formula  space group  case  functional  remark  net spin moment of the cell [μB]  largest spin moment on one atom [μB]
Hf1 O6 Pt1 Sr2  C2/m, no. 12  In_Hf defect, 1-in-4 replacement  DFT (PBEsol)  doubtful  0.296  0.032
ordered ZnS0.6Te0.4  R3m, no. 160  P_S defect (site 3 of 3), 1-in-12 replacement  r2SCAN meta-GGA  doubtful: the moment doesn't fit the electron count, so bands are partly filled on this k-mesh  0.555  0.056